When SrCa₃Pd₄In₂ (P1) is calculated with r2SCAN, the average bond length from Ca to its 15 closest atoms is 3.447 Å.